{"compound": "a-Ga-Zn-O (cation ratio Ga:Zn = 5:1)", "system": "Ga atom (bonded to 4 O at 1.82 to 1.89 Å) (the lower in coupling of 2 such), defect-free, quenched sample 7", "method": "LAK on r2SCAN geometries", "remark": "such values missed their lab check; a learned potential made the glass", "⁷¹Ga QCC (C_Q) [MHz]": 7.8}
{"compound": "a-Ga-Zn-O (cation ratio Ga:Zn = 1:1)", "system": "Ga atom (bonded to 3 O and 2 H; to 4 O without the defect; 1.70 Å from the defect) at an O vacancy holding two H (charge 0; as two H on metals; the missing O was bonded to 2 Ga and 1 Zn; nearest metals Ga at 1.7 Å, Ga at 2.0 Å, Zn at 2.4 Å, Zn at 3.0 Å and Zn at 3.3 Å)", "method": "HSE06 on r2SCAN geometries", "remark": "such values missed their lab check; a learned potential made the glass", "⁷¹Ga QCC (C_Q) [MHz]": 16.0}
{"compound": "amorphous Ga2O3", "system": "Ga atom (bonded to 4 O; 3.01 Å from the defect) at an O vacancy holding one H (charge +1; as H on metal; the missing O was bonded to 3 Ga; nearest metals Ga at 1.7 Å, Ga at 2.1 Å, Ga at 2.3 Å, Ga at 3.3 Å and Ga at 3.3 Å)", "method": "LAK on r2SCAN geometries", "remark": "such values missed their lab check; a learned potential made the glass", "⁷¹Ga QCC (C_Q) [MHz]": -15.0}
{"compound": "amorphous In-Ga-Zn-O (In:Ga:Zn = 1:4:1)", "system": "Ga atom (bonded to 4 O; 2.55 Å from the defect) at interstitial H (charge -1; as a hydroxyl; nearest metals Ga at 2.5 Å, Ga at 2.5 Å, Ga at 2.7 Å, Ga at 2.9 Å and Zn at 2.9 Å)", "method": "HSE06 on r2SCAN geometries", "remark": "such values missed their lab check; a learned potential made the glass; metals trap two of the electrons, and in HSE06 such forms are almost never as stable as charge +1; includes a lasting rearrangement of the glass", "⁷¹Ga QCC (C_Q) [MHz]": 19.4}
{"compound": "a-Ga-Zn-O (cation ratio Ga:Zn = 2:1)", "system": "Ga atom (bonded to 4 O; 3.81 Å from the defect) at interstitial H (charge -1; as a hydroxyl; nearest metals Ga at 2.4 Å, Zn at 2.5 Å, Ga at 2.7 Å, Zn at 2.8 Å and Ga at 2.9 Å)", "method": "HSE06 on r2SCAN geometries", "remark": "such values missed their lab check; a learned potential made the glass; metals trap two of the electrons; includes a lasting rearrangement of the glass", "⁷¹Ga QCC (C_Q) [MHz]": -18.1}
{"compound": "amorphous In-Ga oxide (In:Ga = 1:2)", "system": "Ga atom (bonded to 4 O; 3.05 Å from the defect) at an O vacancy holding two H (charge 0; as two H on metals; the missing O was bonded to 2 Ga; nearest metals Ga at 1.7 Å, Ga at 1.9 Å, Ga at 2.6 Å, In at 3.4 Å and In at 3.5 Å)", "method": "HSE06 on r2SCAN geometries", "remark": "such values missed their lab check; a learned potential made the glass; includes a lasting rearrangement of the glass", "⁷¹Ga QCC (C_Q) [MHz]": 11.7}
{"compound": "amorphous In-Ga oxide (In:Ga = 1:5)", "system": "Ga atom (bonded to 5 O; 3.93 Å from the defect) at an O vacancy holding two H (charge 0; as two H on metals; the missing O was bonded to 1 In and 2 Ga; nearest metals Ga at 1.6 Å, Ga at 2.1 Å, In at 2.4 Å, Ga at 3.2 Å and Ga at 3.6 Å)", "method": "LAK on r2SCAN geometries", "remark": "such values missed their lab check; a learned potential made the glass", "⁷¹Ga QCC (C_Q) [MHz]": 8.4}